Formula	Symmetry	Case	Method	Remark	Formation energy [eV]
tetragonal Al2BP3	I-4m2	neutral phosphorus interstitial, 30-atom supercell, elemental reference states	GGA-PBE	doubtful: it includes the strain energy of another functional's geometry	0.77
6H-perovskite Ba3CaRu2O9	-	neutral barium vacancy (site 1 of 2), 30-atom supercell, elemental reference states	GGA-PBEsol	doubtful: the cell isn't fully relaxed	6.99